First-principles data

crystal & symmetry & system & method & remark & result & lab value \\
\hline
α-B & - & H in an interstitial position (H$_{i}$) & r2SCAN, against HSE06's band edges & - & deepest defect transition level, from the nearer of the VBM and CBM 0.78 eV; defect donor level below the conduction band edge 0.78 eV; H$_i$ acceptor level above the VBM 1.32 eV & - \\
KVO$_3$·H$_2$O & Pnma & - & r2SCAN & - & cell volume per atom 12.5 Å³ per atom & - \\
Th$_2$N$_2$Te & I4/mmm & - & HSE06 & - & computed minimum vertical gap between the valence and conduction bands 2.34 eV & - \\
NbRhSb & Pnma & - & PBEsol & - & cell volume per atom 17.4 Å³ per atom & - \\
CsRbLi$_2$O$_2$ & C2/m & - & HSE06 & - & computed minimum vertical gap between the valence and conduction bands 3.77 eV & - \\
Ge with 25% Si, doped with 10^19 cm⁻³ Ga, grown at 900 °C & - & - & HSE (25% exact exchange in Si, 33% in Ge) defect energies with mass action & an upper limit & log10 of the number of compensating elementary charges per cm³ 12 & - \\
La$_3$Co$_4$Ge$_2$Si$_2$ & I4/mmm & - & r2SCAN & - & D$_{calc}$ 6.80 g/cm³; energy above the convex hull of competing phases 59 meV/atom; atomization energy per atom 4.93 eV/atom; total DOS at the Fermi energy 0.53 per eV per atom & - \\
Li$_4$PtIn & P6/mmm & - & r2SCAN & - & D$_{calc}$ 6.05 g/cm³; energy above the convex hull of competing phases -3 meV/atom; atomization energy per atom 2.86 eV/atom; total DOS at the Fermi energy 0.34 per eV per atom & - \\
Si(001) slab with an additional 1 O, 1 Si and 1 H (config. 525789) & - & - & r2SCAN & - & energy change from the start -2.17 eV & - \\
Be-doped GaP (10^17.2 cm⁻³) grown at 900 °C with an anion share of 0.6 & - & - & VASP (PBEsol with hybrid band edges) & - & log10 of the free hole concentration p in cm⁻³ 17.17; E$_A$ − E$_V$ 0.0392 eV; log10 of the number of compensating elementary charges per cm³ 14.41; chemical-potential supersaturation -0.910 eV & - \\
CaPd$_2$Ge$_2$ & I4/mmm & - & r2SCAN+rVV10 & - & formation energy per atom -0.73 eV/atom & - \\
(110) Sr$_2$Sb surface & I4/mmm & - & RPBE & on (110), nearest to Sr & RPBE activation energy for NH$_3$ dissociation from the gas phase 0.23 eV; DFT-RPBE NH$_3$ dissociation barrier relative to the adsorbed molecule 0.92 eV; RPBE energy of the NH$_3$ dissociation transition state relative to the gas-phase molecule and clean surface 0.23 eV & - \\
RhSeF & C2/m & - & r2SCAN+rVV10 & - & cell volume per atom 16.7 Å³ per atom & - \\
scheelite-type SmVO$_4$ & - & - & r2SCAN & - & modulus of rigidity 61 GPa; modulus of elasticity 162 GPa & - \\
Cs$_2$Zn$_3$S$_4$ & P4$_2$/mcm & - & r2SCAN & - & cell volume per atom 25.6 Å³ per atom & - \\
La$_5$Sn$_3$ & I4/mcm & - & PBE & - & formation energy per atom -0.70 eV/atom & - \\
Ga2S3 & Cmc21 & - & r2SCAN+rVV10 & - & formation energy per atom -0.75 eV/atom & Ga2S3 (Cc): formation enthalpy = -516.3 kJ/mol, or -1.07 eV/atom (298 K) \\
Ba3PN & P21/c & (10-2) surface & r2SCAN+rVV10 & - & surface energy 0.52 J m-2 & - \\
(001) Zr$_3$V$_2$As$_3$ surface & P4/nmm & - & r2SCAN+rVV10 & - & surface energy 0.72 J m-2 & - \\
HoIrGa & Pnma & (112) surface & r2SCAN & - & work function 3.75 eV & - \\
(11$\bar{2}$2) ThBe$_2$ surface & P6/mmm & - & r2SCAN & - & surface energy 1.53 J m-2 & - \\
tetragonal Rb$_2$TeBr$_6$ & - & H in an interstitial position (H$_{i}$) & the study of a defect (r2SCAN+rVV10, against HSE06's band edges) & - & ΔE$_f$ of the defect at midgap under optimal growth conditions for its formation 1.61 eV & - \\
(0001) Ba$_4$Pt$_3$Au surface & P$\bar{3}$m1 & - & r2SCAN & - & work function 2.95 eV & - \\
BaSc$_2$Sb & Cmcm & - & r2SCAN+rVV10 & - & D$_{calc}$ 4.67 g/cm³; atomization energy per atom 4.09 eV/atom; total DOS at the Fermi energy 0.486 per eV per atom & - \\